Computed values

According to DFT-PBE, FePdAgIn in F-43m (4 GPa) has a density of states at the Fermi level of 0.616 states/eV per atom, a mean Fermi velocity of 4.510 10⁵ m/s, a spin polarisation near the Fermi level of -45.91 % and a largest spin moment on one atom of 3.064 μB.
At the DFT-r2SCAN level, a sheet of TiPTe3 (remark: doubtful) shows a density of states at the Fermi level of 0.200 states/eV per atom, a spin polarisation near the Fermi level of -9.08 % and a largest spin moment on one atom of 0.956 μB.
According to DFT-PBE, PtCo3GeSi3 in Pm ((001) in-plane biaxial strain of +1.2%) has a density of states at the Fermi level of 0.364 states/eV per atom, an energy relative to the unstrained cell of 3.471 meV/atom and a mean in-plane stress, positive in tension of 3.422 GPa.
At the DFT-PBEsol level, Ni2InAs in Pmn21 shows a density of states at the Fermi level of 0.374 states/eV per atom.
At the RPBE level, Fe3NiN in Pm-3m (6 GPa) (remark: doubtful) shows a density of states at the Fermi level of 1.328 states/eV per atom.
According to DFT-r2SCAN, GeSe2 in P-3m1 has a density of states at the Fermi level of 0.180 states/eV per atom and a mean Fermi velocity of 2.670 10⁵ m/s.
According to AM05, V5CN4 in I4/m has a density of states at the Fermi level of 0.752 states/eV per atom.
According to DFT-PBE, WMo in Cmmm (+2% biaxial strain in the (100) plane, other dimensions held) has a density of states at the Fermi level of 0.530 states/eV per atom, a mean Fermi velocity of 7.501 10⁵ m/s, an energy relative to the unstrained cell of 25.92 meV/atom and a mean in-plane stress, positive in tension of 12.36 GPa.
According to DFT (LDA), Sr2ZrNbO6 in P4/mmm has a density of states at the Fermi level of 0.204 states/eV per atom.
At the AM05 level, Ti4In2BO in P-3m1 shows a density of states at the Fermi level of 0.556 states/eV per atom.
According to DFT-PBE, BiVO4 in P-4m2 (at 10 GPa) (remark: doubtful) has a density of states at the Fermi level of 0.360 states/eV per atom.
According to DFT-PBE, ZnSiPBi in R3m (remark: doubtful: the k-mesh, or the interpolation on it, may be too coarse) has a density of states at the Fermi level of 0.666 states/eV per atom and a mean Fermi velocity of 5.186 10⁵ m/s.